Computed values

We ran DFT (LDA) on a free-standing 2D crystal of ordered SnSe0.25S1.75 and found that its average two-dimensional elastic modulus E2D is 71.30 N/m.

When a sheet of FeCl3 is calculated with CHGNet 0.3.0 (machine-learned potential) (remark: not the ground state), the average two-dimensional elastic modulus E2D is 14.65 N/m.